We ran r2SCAN+rVV10 on rhombohedral Tl7Sm6InSe14 (#148) and found that its density ρ is 7.17 g cm⁻³ and its formation energy with respect to competing phases is 17 meV per atom.

When TiAuAl (P63/mmc) is calculated with DFT-r2SCAN, the density ρ is 9.19 g cm⁻³, the formation energy with respect to competing phases is -38 meV per atom, the E_coh is 4.46 eV per atom and the Fermi-level density of states is 0.57 per eV per atom.

When Cs2CuAuS2 (C2/m) is calculated with r2SCAN+rVV10, the density ρ is 5.23 g cm⁻³, the formation energy with respect to competing phases is 20 meV per atom and the E_coh is 3.48 eV per atom.

When hexagonal AgCuO2 (#194) (NSP calculation) is calculated with DFT-r2SCAN, the density ρ is 7.19 g cm⁻³, the E_coh is 3.53 eV per atom and the Fermi-level density of states is 0.819 per eV per atom.

When tetragonal LiGaSi2N4 (#82) is calculated with DFT-r2SCAN, the density ρ is 3.99 g cm⁻³, the formation energy with respect to competing phases is 26 meV per atom and the E_coh is 5.24 eV per atom.

We ran optB86b-vdW on KLiO (P4/nmm) and found that its density ρ is 2.64 g cm⁻³ and its formation energy with respect to competing phases is 7 meV per atom.

When AcAlN2 (P21/c) is calculated with r2SCAN+rVV10, the density ρ is 7.55 g cm⁻³ and the E_coh is 5.84 eV per atom.

When cubic Tl3AsS4 (#217) is calculated with r2SCAN+rVV10, the density ρ is 6.20 g cm⁻³, the formation energy with respect to competing phases is 45 meV per atom and the E_coh is 3.13 eV per atom. Experiment gives Tl3AsS4 (Pnma) a density of 6.2 g/cm³.